Computed values

Crystal  Space group  experiment  Functional  AFM ordering temperature (T_N) [K]  Magnetic transition temperature from mean-field theory (MFT) [K]
tetragonal Sr2Pb2GdCu3O8  P4/mmm  Sr2Pb2GdCu3O8 (phase not stated): Néel temperature 2.3 K (Gd sublattice ordering)  DFT (r2SCAN)  234  405